Simulation summary

Ge2Sb3O10 in #12
functional: r2SCAN meta-GGA
ΔE_f: -1.4 eV/atom

Al2GaIn3AsP5 in #8
functional: HSE06 hybrid DFT
ΔE_f: -0.5 eV/atom

Ti3Pd2PtIn3 in P-62m
functional: MACE-MPA-0 (machine-learned potential)
ΔE_f: -0.4 eV/atom

ordered SnTe0.25S1.75 in #156, 2D sheet, thickness 1 layer
functional: r2SCAN+D3(BJ)
ΔE_f: -0.5 eV/atom

ordered CuInSe1.25S0.75 in #44
functional: r2SCAN meta-GGA
ΔE_f: -0.6 eV/atom

SnAuBa in #44
functional: r2SCAN meta-GGA
ΔE_f: -0.8 eV/atom

Cu7Au3 in #12
functional: DFT (PBEsol)
ΔE_f: 0.0 eV/atom

Ga2TeSe in C2/m
functional: HSE06+D3(BJ)
remark: doubtful: it includes the strain energy of another functional's geometry
ΔE_f: -0.5 eV/atom

B8P2As2BiSb3 in #6
functional: r2SCAN meta-GGA
ΔE_f: 0.2 eV/atom

NiCu2Co2 in #12
functional: HSE06 hybrid DFT
remark: doubtful: it relaxed to a cell whose proportions differ from the given one's by over 8%
ΔE_f: 0.0 eV/atom

cubic magnesium nitride
functional: r2SCAN+D3(BJ)
ΔE_f: -1.0 eV/atom
measured: formation enthalpy -461.2 kJ/mol, or -0.956 eV/atom (298 K)

InY2CaN in #123
functional: r2SCAN+SOC
ΔE_f: -1.1 eV/atom

Bi8SeS5Te6 in Pm
functional: PET-MAD-S 1.6+D3(BJ) (machine-learned potential)
ΔE_f: -0.4 eV/atom

Sn4Ir4In2Ca in #121
functional: r2SCAN meta-GGA
ΔE_f: -0.5 eV/atom

Ag3Pd3CaSr2Ba3 in #5
functional: DFT (PBEsol)
ΔE_f: -0.4 eV/atom

Zr4N5 in C2/m
functional: r2SCAN+rVV10
ΔE_f: -1.9 eV/atom

Ga6Ni2Co in #164
functional: GAM
remark: doubtful: it includes the strain energy of another functional's geometry
ΔE_f: -0.2 eV/atom

SnVS3Se in #46
functional: DFT (PBEsol)
ΔE_f: -0.6 eV/atom

PbSnO3 in R3c
functional: DFT (PBEsol)
ΔE_f: -1.5 eV/atom

Co4AsP3S4 in #8
functional: DFT (PBEsol)
ΔE_f: -0.7 eV/atom

GaIn2Mg6 in #189
functional: DFT (PBEsol)
ΔE_f: -0.1 eV/atom

AlIn2As2Sb in #8
functional: DFT (PBEsol)
ΔE_f: -0.2 eV/atom

Al2SnI2Br4 in P1
functional: SOGGA11
remark: doubtful: it includes the strain energy of another functional's geometry
ΔE_f: -0.7 eV/atom

NiTiSc in #189
functional: DFT (PBEsol)
ΔE_f: -0.3 eV/atom

Hf3Mn2Pd in P4/mmm
functional: AM05
remark: doubtful: it includes the strain energy of another functional's geometry
ΔE_f: -0.4 eV/atom

PdIn2 in Fddd
functional: vdW-DF3-opt2
remark: doubtful: it includes the strain energy of another functional's geometry
ΔE_f: -0.4 eV/atom

Ga3Ir3Ti2HfCa3 in #44
functional: r2SCAN meta-GGA
ΔE_f: -0.5 eV/atom

ordered In0.8Ga0.2As0.6Sb0.4 in #160
functional: MACE-MPA-0 (machine-learned potential)
ΔE_f: -0.2 eV/atom

Ni2MgH3 in #64
functional: PET-OMat-S (machine-learned potential)
ΔE_f: -0.2 eV/atom

InAl3Ga2N6 in #1
functional: MACE-MPA-0+D3(BJ) (machine-learned potential)
ΔE_f: -1.0 eV/atom

In2V3HfC2 in #156
functional: r2SCAN meta-GGA
ΔE_f: -0.5 eV/atom

ordered Mg0.25Hg0.25Zn0.25Cd0.25S in #6
functional: HSE06 hybrid DFT
ΔE_f: -0.8 eV/atom